Relaxed structures from a DFT study of La on Hf's site near the interface of amorphous HfO2 on amorphous InGaZn4O7

They can include metastable forms and reference structures, such as a clean host or a free molecule. Learned potentials proposed many of the starting structures, and made any amorphous part.

A periodic cell (Ga11Hf39In11LaO157Zn44, charge +1), relaxed in HSE06:
263
Lattice="11 0 0 0 11 0 0 0 26.5684" pbc="T T T"
O 4.381 8.626 0.158
O 10.951 7.117 0.551
O 2.944 6.487 0.674
In 1.476 2.504 0.855
O 6.776 8.963 0.909
O 9.719 9.497 0.865
Zn 7.345 7.095 1.108
Zn 0.174 10.777 1.055
O 6.172 5.542 1.323
Zn 5.913 1.785 1.425
O 1.307 4.463 1.477
Zn 2.855 8.367 1.469
O 1.857 9.958 1.545
O 5.166 10.976 1.523
In 7.99 10.497 1.57
O 10.877 1.572 2.018
Zn 4.425 6.019 1.973
Zn 3.327 0.062 2.176
Zn 10.176 7.918 2.178
O 7.827 1.416 2.292
O 2.636 1.864 2.474
Zn 5.542 9.142 2.496
O 5.413 3.221 2.589
O 8.908 4.106 2.671
Zn 6.93 4.359 2.695
Ga 9.313 2.346 2.757
O 8.441 7.226 2.778
O 4.248 7.799 2.879
Zn 1.491 5.158 3.221
O 3.469 5.409 3.619
O 7.061 9.939 3.568
Zn 0.997 1.835 3.718
In 3.75 3.201 3.731
O 0.124 6.483 3.657
O 10.271 9.149 3.912
O 4 10.562 4.021
In 9.066 5.679 4.109
Zn 5.798 0.22 4.38
O 1.746 3.512 4.44
Zn 8.219 8.633 4.395
O 9.969 1.861 4.493
O 7.117 4.857 4.617
Ga 3.645 7.043 4.585
O 2.2 8.325 4.588
Zn 10.147 10.924 4.705
Ga 0.412 7.928 4.764
O 5.032 2.059 5.031
O 1.283 0.282 5.088
Ga 2.741 10.009 5.163
Zn 6.377 3.35 5.474
O 8.297 7.169 5.657
O 5.063 7.365 5.7
O 10.062 4.932 5.849
Zn 1.059 4.652 5.916
Zn 9.578 3.039 6.085
Zn 6.545 6.127 6.064
O 8.925 10.418 6.114
O 2.378 6.056 6.287
O 6.031 10.841 6.376
Ga 1.204 1.315 6.645
O 0.092 7.905 6.566
O 7.781 2.406 6.74
Zn 5.383 8.977 6.714
Zn 4.688 1.294 6.763
Ga 7.702 0.498 6.933
O 0.467 2.95 6.92
O 5.382 4.493 6.883
O 3.306 9.474 6.873
In 9.486 6.533 7.297
Zn 10.197 9.537 7.334
O 2.873 1.104 7.393
Zn 3.727 5.274 7.467
Zn 2 7.621 7.542
O 0.175 0.229 7.722
O 7.667 5.488 7.968
O 6.371 8.319 8.316
In 6.61 3.627 8.399
O 5.263 2.003 8.505
Ga 2.677 10.423 8.452
O 7.723 0.246 8.747
Zn 0.647 3.849 8.707
O 10.678 5.533 8.727
O 9.404 8.364 8.726
O 2.616 4.108 8.886
O 3.519 6.854 8.852
O 1.502 9.029 8.857
Zn 3.342 2.323 9.199
Ga 0.281 0.873 9.448
Zn 4.655 8.332 9.391
Zn 5.79 0.506 9.594
In 6.764 6.415 9.566
O 4.238 10.232 9.552
O 2.085 0.739 9.818
O 10.694 2.539 9.793
In 7.712 9.32 9.752
O 5.374 4.867 10.006
In 10.921 8.892 10.25
Zn 8.293 1.368 10.411
O 7.394 3.116 10.395
In 3.333 5.444 10.421
O 10.154 10.84 10.408
Ga 10.254 5.863 10.452
O 6.104 7.949 10.794
O 8.418 6.081 10.888
O 4.074 2.088 11.052
O 0.479 7.081 11.08
O 6.955 10.987 11.108
Zn 5.595 3.329 11.336
O 8.909 8.841 11.449
In 3.385 10.982 11.485
Zn 10.808 2.575 11.742
Zn 8.428 4.238 11.671
O 10.428 4.506 11.713
O 1.666 9.739 11.823
O 3.725 6.859 12.043
Zn 2.088 7.892 12.035
O 2.298 4.581 12.065
Zn 9.279 10.611 12.191
O 9.097 1.629 12.316
Ga 5.174 7.94 12.434
Zn 2.769 2.625 12.459
Zn 8.225 7.388 12.506
O 4.718 9.695 12.479
O 1.071 1.642 12.864
Zn 6.285 10.832 12.941
Zn 0.627 5.487 12.994
O 5.215 4.014 13.135
O 6.448 7.066 13.443
Zn 1.009 10.717 13.392
O 3.88 0.902 13.455
O 8.206 4.141 13.615
Zn 3.523 5.054 13.586
O 1.352 7.268 13.722
O 6.613 1.624 13.846
O 10.155 10.039 13.839
Ga 8.316 2.306 13.896
O 9.409 6.803 13.921
Zn 6.478 5.104 14.043
Zn 10.685 8.173 14.301
O 7.129 9.634 14.289
O 3.04 3.199 14.388
O 10.967 4.6 14.633
Hf 4.858 2.304 14.699
Zn 4.003 10.372 14.703
O 4.425 8.401 14.792
O 2.004 9.979 14.957
La 0.936 2.667 15.094
O 9.432 1.596 15.224
Hf 9.252 5.357 15.338
O 3.126 5.875 15.34
Hf 2.551 7.771 15.313
Hf 8.704 10.384 15.355
Hf 6.457 7.927 15.502
O 7.238 5.982 15.652
O 5.208 3.883 15.994
O 4.745 0.787 16.09
O 8.418 8.446 16.13
O 0.618 8.026 16.171
O 8.242 3.816 16.286
O 7.528 0.552 16.512
O 10.254 10.076 16.572
O 1.399 1.103 16.811
Hf 1.256 10.035 16.946
O 1.975 3.572 17.041
O 5.293 6.579 17.008
O 5.869 9.138 17.03
Hf 3.498 4.83 17.073
O 9.78 6.103 17.159
O 2.869 8.749 17.161
Hf 8.702 2.095 17.296
Hf 6.624 4.749 17.406
Hf 9.973 8.075 17.454
Hf 5.832 0.121 17.687
O 2.013 0.712 18.077
O 10.289 3.595 18.094
Hf 4.46 7.949 18.206
O 10.137 1.096 18.356
O 7.226 2.922 18.361
O 2.995 6.274 18.407
O 4.875 4.273 18.501
Hf 0.883 2.494 18.578
O 0.27 9.373 18.666
O 7.665 5.88 18.782
O 8.706 8.712 18.924
O 4.676 9.932 18.942
O 7.502 0.369 18.976
O 5.08 1.52 19.236
Hf 9.534 5.175 19.267
O 0.285 6.866 19.419
O 2.238 3.791 19.517
Hf 9.335 10.651 19.611
O 5.605 7.47 19.847
Hf 4.172 3.27 20.12
Hf 1.824 5.699 20.184
Hf 7.631 7.724 20.329
Hf 7.175 2.016 20.356
O 8.639 3.648 20.377
Hf 1.028 8.765 20.43
O 0.573 1.995 20.533
O 2.34 10.368 20.479
Hf 4.331 10.979 20.575
O 2.703 7.617 20.721
O 10.893 4.693 20.798
O 8.94 1.132 20.889
O 8.955 6.436 20.97
O 5.88 3.437 21.145
O 10.845 10.35 21.074
O 3.322 1.671 21.192
O 3.628 5.106 21.245
O 8.324 9.53 21.288
O 6.144 0.522 21.43
Hf 9.973 2.751 21.616
Hf 4.668 7.356 21.697
Hf 1.559 0.73 21.84
O 4.673 9.454 21.896
O 10.932 7.995 22.096
O 6.677 8.009 22.178
O 1.39 5.94 22.349
Hf 10.195 5.907 22.522
O 7.852 2.556 22.671
O 5.771 5.902 22.68
Hf 6.539 10.059 22.75
Hf 9.846 9.867 22.865
O 10.835 1.172 22.959
O 1.743 3.284 22.986
Hf 6.541 4.083 23.007
O 1.659 9.729 22.965
O 10.292 3.947 23.238
Hf 2.965 4.707 23.18
O 3.563 7.258 23.39
O 8.274 5.495 23.466
Hf 1.537 7.726 23.467
O 8.254 10.889 23.569
O 4.622 3.501 23.655
O 2.356 1.006 23.775
O 8.818 8.276 23.797
Hf 7.093 7.088 24.116
O 5.718 0.59 24.229
Hf 0.543 2.482 24.5
O 10.957 6.73 24.483
O 6.026 8.889 24.52
Hf 7.751 1.507 24.676
O 10.797 9.656 24.714
Hf 4.053 1.891 24.86
Zn 9.137 4.134 24.937
O 2.458 5.679 24.896
O 7.182 3.575 24.985
Hf 1.842 10.446 24.978
O 9.537 2.092 25.116
O 5.588 6.125 25.276
O 2.158 8.433 25.271
Hf 3.9 7.172 25.499
O 2.396 2.903 25.605
Hf 9.849 8.1 25.652
O 3.655 0.03 25.755
O 10.984 4.101 25.762
O 8.195 6.998 25.914
O 0.822 0.873 26.046
Hf 5.545 10.184 26.084
O 7.276 0.384 26.318
Zn 5.897 4.4 26.276
O 5.116 2.592 26.373
Hf 1.09 5.635 26.427

A periodic cell (Ga11Hf39In11LaO157Zn44, charge +1), relaxed in HSE06:
263
Lattice="11 0 0 0 11 0 0 0 26.5684" pbc="T T T"
O 4.377 8.621 0.148
O 10.955 7.115 0.543
O 2.943 6.485 0.662
In 1.481 2.498 0.86
O 6.771 8.962 0.908
O 9.72 9.494 0.858
Zn 7.345 7.095 1.106
Zn 0.177 10.773 1.053
O 6.171 5.541 1.321
Zn 5.912 1.782 1.431
O 1.31 4.461 1.469
Zn 2.856 8.364 1.462
O 5.163 10.973 1.523
O 1.855 9.952 1.555
In 7.991 10.492 1.567
O 10.881 1.568 2.017
Zn 4.422 6.018 1.968
Zn 3.326 0.056 2.182
Zn 10.179 7.911 2.175
O 7.831 1.411 2.289
O 2.639 1.859 2.478
Zn 5.543 9.14 2.5
O 5.419 3.217 2.599
O 8.91 4.103 2.671
Zn 6.932 4.361 2.695
Ga 9.316 2.343 2.756
O 8.443 7.222 2.775
O 4.247 7.797 2.875
Zn 1.491 5.153 3.217
O 3.469 5.407 3.615
O 7.064 9.934 3.568
Zn 0.999 1.83 3.724
In 3.753 3.199 3.736
O 0.126 6.48 3.652
O 10.273 9.144 3.909
O 4.004 10.554 4.023
In 9.067 5.676 4.111
Zn 5.801 0.213 4.386
O 1.747 3.511 4.439
Zn 8.222 8.629 4.397
O 9.973 1.857 4.491
O 7.12 4.851 4.62
Ga 3.649 7.04 4.582
O 2.203 8.32 4.594
Zn 10.149 10.919 4.704
Ga 0.414 7.923 4.763
O 5.032 2.051 5.035
O 1.285 0.276 5.094
Ga 2.745 10.005 5.168
Zn 6.379 3.342 5.474
O 8.301 7.163 5.657
O 5.068 7.359 5.699
O 10.064 4.927 5.85
Zn 1.061 4.647 5.919
Zn 9.58 3.033 6.086
Zn 6.548 6.12 6.069
O 8.924 10.411 6.111
O 2.38 6.05 6.289
O 6.036 10.833 6.38
O 0.091 7.896 6.564
Ga 1.201 1.306 6.654
O 7.784 2.4 6.742
Zn 5.387 8.968 6.722
Zn 4.691 1.285 6.767
Ga 7.706 0.491 6.939
O 0.469 2.945 6.921
O 5.379 4.481 6.881
O 3.319 9.471 6.875
In 9.487 6.524 7.303
Zn 10.2 9.531 7.331
O 2.873 1.096 7.397
Zn 3.727 5.263 7.465
Zn 2.006 7.618 7.537
O 0.158 0.233 7.729
O 7.659 5.488 7.966
O 6.371 8.312 8.328
In 6.609 3.623 8.401
O 5.269 1.992 8.508
Ga 2.689 10.418 8.456
Zn 0.64 3.832 8.714
O 10.659 5.506 8.739
O 9.402 8.359 8.719
O 7.73 0.237 8.754
O 1.5 9.032 8.837
O 2.613 4.097 8.88
O 3.52 6.852 8.856
Zn 3.346 2.316 9.199
Zn 4.659 8.325 9.407
Ga 0.282 0.861 9.46
Zn 5.803 0.501 9.605
In 6.767 6.404 9.578
O 4.248 10.228 9.557
O 2.087 0.73 9.821
O 10.685 2.524 9.81
In 7.714 9.306 9.759
O 5.372 4.857 9.997
In 10.923 8.877 10.235
Zn 8.309 1.374 10.406
O 7.398 3.113 10.399
In 3.332 5.437 10.412
O 10.165 10.82 10.425
Ga 10.266 5.841 10.473
O 6.101 7.934 10.81
O 8.422 6.06 10.894
O 4.082 2.079 11.048
O 0.497 7.074 11.04
O 6.98 10.981 11.122
Zn 5.6 3.329 11.341
O 8.904 8.805 11.454
In 3.393 10.981 11.491
Zn 8.419 4.23 11.696
O 10.428 4.494 11.742
Zn 10.807 2.567 11.765
O 1.696 9.702 11.807
O 2.292 4.578 12.046
Zn 2.08 7.841 12.021
O 3.743 6.839 12.064
Zn 9.234 10.587 12.184
O 9.097 1.614 12.325
Zn 2.775 2.639 12.448
Zn 8.235 7.341 12.518
Ga 5.184 7.938 12.461
O 4.736 9.702 12.479
O 1.087 1.61 12.847
Zn 6.286 10.849 12.954
O 5.22 4.016 13.126
Zn 0.629 5.397 13.076
Zn 0.982 10.676 13.328
O 3.888 0.922 13.464
Zn 3.539 5.085 13.546
O 6.456 7.052 13.473
O 8.201 4.13 13.64
O 1.35 7.237 13.715
O 10.148 10.014 13.823
O 6.61 1.629 13.871
Ga 8.325 2.296 13.904
O 9.476 6.723 13.891
Zn 6.465 5.057 14.154
Zn 10.678 8.152 14.288
O 7.139 9.633 14.295
O 3.035 3.229 14.368
Hf 4.851 2.337 14.716
O 10.993 4.393 14.665
Zn 4.02 10.388 14.697
O 4.429 8.43 14.787
O 1.983 10.075 14.951
La 1.043 2.422 15.14
O 9.442 1.566 15.224
Hf 9.326 5.298 15.332
O 3.153 5.915 15.307
Hf 2.551 7.797 15.291
Hf 8.721 10.385 15.354
Hf 6.499 7.932 15.497
O 7.319 6.016 15.691
O 5.351 3.975 15.919
O 4.765 0.792 16.082
O 0.619 8.035 16.13
O 8.454 8.451 16.126
O 8.281 3.812 16.293
O 7.54 0.538 16.532
O 10.268 10.099 16.574
Hf 1.256 10.106 16.921
O 1.781 3.787 17.013
O 5.265 6.573 16.978
O 5.89 9.125 17.045
O 3 2.978 17.139
Hf 3.643 4.946 17.051
O 9.826 6.093 17.145
O 2.874 8.793 17.133
O 1.353 1.052 17.213
Hf 8.699 2.087 17.287
Hf 6.704 4.774 17.416
Hf 10.022 8.066 17.457
Hf 5.833 0.118 17.682
O 10.303 3.603 18.114
Hf 4.454 7.983 18.191
O 10.052 1.119 18.429
O 7.239 2.919 18.357
O 3.017 6.314 18.421
O 4.984 4.375 18.523
Hf 0.833 2.463 18.605
O 0.335 9.379 18.64
O 7.708 5.936 18.786
O 8.743 8.708 18.932
O 4.626 9.963 18.917
O 7.446 0.345 19.015
O 5.064 1.538 19.209
Hf 9.572 5.205 19.275
O 0.251 6.857 19.385
O 2.209 3.813 19.504
Hf 9.28 10.651 19.64
O 5.6 7.498 19.829
Hf 4.16 3.293 20.038
Hf 1.813 5.707 20.18
Hf 7.631 7.721 20.317
Hf 7.157 2.034 20.358
O 8.633 3.663 20.379
Hf 1.027 8.8 20.43
O 2.312 10.424 20.429
O 0.543 1.982 20.538
Hf 4.322 0.008 20.566
O 2.678 7.638 20.737
O 10.892 4.702 20.81
O 8.901 1.132 20.926
O 8.95 6.443 20.987
O 5.84 3.429 21.14
O 10.819 10.356 21.07
O 3.304 1.699 21.155
O 3.613 5.117 21.227
O 8.295 9.536 21.292
O 6.117 0.546 21.439
Hf 9.94 2.756 21.628
Hf 4.66 7.357 21.682
Hf 1.556 0.752 21.851
O 4.659 9.465 21.87
O 10.928 7.999 22.086
O 6.661 8.011 22.171
O 1.384 5.939 22.346
Hf 10.185 5.915 22.535
O 7.84 2.573 22.67
O 5.764 5.902 22.661
Hf 6.523 10.062 22.738
O 1.66 9.739 22.933
Hf 9.836 9.872 22.867
O 10.83 1.167 22.971
O 1.722 3.264 22.974
Hf 6.513 4.083 23.001
O 10.279 3.949 23.244
Hf 2.945 4.692 23.159
O 3.567 7.269 23.379
Hf 1.54 7.734 23.444
O 8.263 5.496 23.474
O 8.238 10.889 23.569
O 4.604 3.503 23.66
O 2.378 1.002 23.767
O 8.819 8.273 23.789
Hf 7.087 7.092 24.107
O 5.706 0.6 24.235
Hf 0.522 2.488 24.509
O 10.962 6.735 24.475
O 6.022 8.899 24.511
Hf 7.735 1.507 24.678
O 10.8 9.654 24.701
Hf 4.049 1.893 24.87
Zn 9.114 4.14 24.937
O 2.458 5.671 24.88
O 7.162 3.572 24.982
Hf 1.842 10.45 24.964
O 9.522 2.095 25.119
O 5.588 6.127 25.266
O 2.16 8.438 25.251
Hf 3.896 7.169 25.485
O 2.378 2.905 25.601
Hf 9.851 8.099 25.647
O 3.646 0.031 25.764
O 10.966 4.109 25.76
O 8.193 7.006 25.909
O 0.818 0.869 26.039
Hf 5.538 10.183 26.084
O 7.269 0.384 26.319
Zn 5.89 4.403 26.276
O 5.102 2.598 26.388
Hf 1.091 5.63 26.417

A periodic cell (Ga11Hf39In11LaO157Zn44, charge -1), relaxed in HSE06:
263
Lattice="11 0 0 0 11 0 0 0 26.5684" pbc="T T T"
O 4.377 8.639 0.159
O 10.944 7.126 0.555
O 2.943 6.498 0.672
In 1.456 2.517 0.859
O 6.772 8.964 0.9
O 9.709 9.505 0.863
Zn 7.346 7.098 1.11
Zn 0.162 10.784 1.058
O 6.167 5.548 1.328
Zn 5.912 1.789 1.415
O 1.298 4.479 1.472
Zn 2.854 8.375 1.475
O 1.853 9.967 1.532
O 5.164 10.98 1.513
In 7.981 10.498 1.577
O 10.866 1.582 2.025
Zn 4.423 6.035 1.978
Zn 3.323 0.075 2.159
Zn 10.159 7.925 2.18
O 7.823 1.42 2.3
O 2.629 1.876 2.471
Zn 5.538 9.14 2.493
O 5.406 3.225 2.576
O 8.897 4.112 2.689
Zn 6.918 4.366 2.707
Ga 9.304 2.353 2.777
O 8.431 7.237 2.779
O 4.238 7.806 2.89
Zn 1.488 5.171 3.216
O 3.469 5.415 3.615
O 0.122 6.495 3.644
O 7.054 9.944 3.561
Zn 0.996 1.848 3.718
In 3.75 3.212 3.732
O 10.274 9.168 3.897
O 3.993 10.585 4
In 9.044 5.705 4.122
Zn 5.792 0.231 4.371
O 1.742 3.529 4.432
O 9.973 1.871 4.506
Zn 8.23 8.7 4.47
O 7.098 4.871 4.625
Ga 3.631 7.035 4.618
O 2.199 8.345 4.584
Ga 0.411 7.943 4.748
Zn 10.165 10.932 4.735
O 5.033 2.075 5.023
O 1.279 0.292 5.077
Ga 2.751 10.029 5.16
Zn 6.384 3.356 5.498
O 8.284 7.182 5.661
O 5.071 7.378 5.7
O 10.053 4.956 5.844
Zn 1.057 4.691 5.911
Zn 9.583 3.061 6.104
Zn 6.534 6.133 6.096
O 8.899 10.364 6.085
O 2.409 6.085 6.255
O 6.032 10.848 6.35
O 0.083 7.897 6.538
Ga 1.192 1.354 6.628
O 7.788 2.405 6.717
Zn 5.384 8.983 6.744
Zn 4.697 1.302 6.759
Ga 7.708 0.49 6.92
O 0.491 3.006 6.906
O 5.355 4.495 6.886
O 3.343 9.493 6.855
O 2.865 1.105 7.334
In 9.466 6.565 7.318
Zn 10.253 9.55 7.357
Zn 3.713 5.291 7.51
Zn 2.008 7.659 7.519
O 0.043 0.35 7.649
O 7.622 5.521 7.966
O 6.362 8.344 8.347
In 6.574 3.655 8.426
Ga 2.688 10.463 8.428
O 5.239 2.017 8.492
O 7.686 0.262 8.723
Zn 0.632 3.869 8.723
O 10.652 5.538 8.717
O 9.41 8.376 8.71
O 1.398 9.145 8.679
O 2.603 4.153 8.894
O 3.485 6.909 8.851
Zn 3.325 2.366 9.22
Ga 0.238 0.899 9.408
Zn 4.658 8.356 9.459
Zn 5.749 0.553 9.65
In 6.758 6.438 9.61
O 4.197 10.249 9.566
O 2.05 0.793 9.746
O 10.648 2.562 9.773
In 7.738 9.351 9.756
O 5.338 4.894 10.006
In 10.982 8.926 10.256
O 10.074 10.862 10.323
Zn 8.315 1.366 10.397
O 7.379 3.118 10.386
In 3.279 5.534 10.459
Ga 10.293 5.905 10.462
O 6.069 7.949 10.838
O 8.44 6.086 10.873
O 4.103 2.046 11.021
O 0.564 7.095 10.994
O 6.965 10.991 11.084
Zn 5.573 3.342 11.342
O 8.94 8.843 11.439
In 3.308 10.964 11.505
O 1.528 9.767 11.627
Zn 10.83 2.572 11.736
Zn 8.447 4.239 11.651
O 10.44 4.504 11.677
O 2.332 4.534 12.049
O 3.681 6.906 12.089
Zn 9.374 10.606 12.194
O 9.114 1.607 12.305
Zn 2.035 8 12.283
Zn 2.783 2.605 12.468
Zn 8.258 7.393 12.5
Ga 5.156 7.934 12.542
O 4.764 9.723 12.471
O 1.105 1.63 12.773
Zn 6.362 10.815 12.928
O 5.208 4 13.139
Zn 0.623 5.299 13.056
O 3.869 0.911 13.424
O 6.521 7.029 13.407
Zn 1.043 10.696 13.486
O 8.19 4.112 13.582
Zn 3.51 5.038 13.594
O 6.619 1.61 13.822
O 1.245 6.986 13.769
Ga 8.329 2.288 13.88
O 9.389 6.735 13.928
O 10.143 9.958 13.852
Zn 6.499 5.098 14
O 2.389 9.301 14.029
Zn 10.688 8.093 14.293
O 7.157 9.616 14.302
O 3.05 3.185 14.417
Zn 4.072 10.239 14.514
O 10.865 4.365 14.616
Hf 4.854 2.259 14.688
O 4.599 8.242 14.774
O 9.404 1.564 15.225
La 1.014 2.466 15.205
Hf 9.281 5.303 15.342
O 3.168 5.853 15.329
Hf 2.542 7.774 15.27
O 1.287 0.222 15.369
Hf 8.749 10.369 15.374
Hf 6.515 7.888 15.496
O 7.236 5.934 15.647
O 4.745 0.716 16.04
O 5.197 3.828 16.025
O 0.638 8.17 16.123
O 8.49 8.414 16.113
O 8.212 3.801 16.281
O 7.505 0.545 16.502
O 10.151 10.138 16.765
Hf 3.492 4.809 17.033
O 5.32 6.551 17.046
O 2.91 8.909 17.02
O 5.914 9.105 17.049
Hf 1.267 10.266 17.044
O 1.978 3.546 17.081
O 9.822 6.113 17.148
Hf 8.685 2.087 17.267
Hf 6.605 4.745 17.386
Hf 10.04 8.104 17.45
Hf 5.823 0.086 17.639
O 1.773 0.925 17.968
O 10.274 3.62 18.072
Hf 4.437 7.968 18.147
O 2.965 6.31 18.348
O 10.097 1.169 18.404
O 7.214 2.905 18.358
O 4.856 4.287 18.513
Hf 0.884 2.516 18.669
O 0.255 9.416 18.733
O 7.667 5.873 18.782
O 8.717 8.684 18.927
O 4.635 9.935 18.917
O 7.486 0.328 18.972
O 5.076 1.521 19.234
Hf 9.538 5.165 19.228
O 0.298 6.895 19.42
O 2.254 3.817 19.577
Hf 9.341 10.636 19.569
O 5.58 7.489 19.817
Hf 4.182 3.265 20.106
Hf 1.841 5.732 20.157
Hf 7.168 1.992 20.311
Hf 7.62 7.701 20.288
O 8.625 3.638 20.381
Hf 1.016 8.778 20.455
O 2.335 10.361 20.512
O 0.558 2.01 20.615
Hf 4.318 10.981 20.553
O 2.707 7.63 20.705
O 10.884 4.707 20.782
O 8.917 1.106 20.891
O 8.949 6.435 20.965
O 5.886 3.418 21.148
O 10.833 10.363 21.098
O 3.314 1.667 21.2
O 3.655 5.16 21.241
O 8.31 9.523 21.292
O 6.131 0.52 21.425
Hf 9.921 2.731 21.632
Hf 4.661 7.346 21.668
Hf 1.554 0.725 21.853
O 4.676 9.45 21.877
O 10.917 7.999 22.119
O 6.669 7.988 22.159
O 1.391 5.954 22.339
Hf 10.203 5.897 22.481
O 7.87 2.553 22.702
O 5.763 5.894 22.694
Hf 6.542 10.041 22.713
Hf 9.824 9.88 22.861
O 10.827 1.157 22.997
O 1.77 3.316 23.025
Hf 6.544 4.077 22.996
O 1.668 9.724 22.985
O 10.3 3.943 23.236
Hf 2.989 4.743 23.167
O 3.559 7.267 23.383
O 8.276 5.494 23.456
Hf 1.526 7.727 23.479
O 8.234 10.891 23.577
O 4.626 3.508 23.657
O 2.342 1.016 23.789
O 8.793 8.288 23.81
Hf 7.085 7.083 24.102
O 5.707 0.603 24.24
Hf 0.545 2.494 24.498
O 10.953 6.727 24.497
O 6.012 8.889 24.508
Hf 7.745 1.515 24.678
O 10.788 9.65 24.714
Hf 4.044 1.899 24.855
Zn 9.134 4.146 24.924
O 2.46 5.692 24.894
O 7.173 3.586 24.987
Hf 1.828 10.449 24.987
O 9.527 2.108 25.131
O 5.581 6.135 25.284
O 2.15 8.435 25.284
Hf 3.9 7.189 25.494
O 2.391 2.901 25.626
Hf 9.836 8.097 25.647
O 3.647 0.033 25.754
O 10.982 4.112 25.767
O 8.188 6.983 25.912
O 0.808 0.877 26.054
Hf 5.543 10.193 26.068
O 7.269 0.393 26.327
Zn 5.89 4.408 26.275
O 5.107 2.601 26.372
Hf 1.085 5.651 26.418
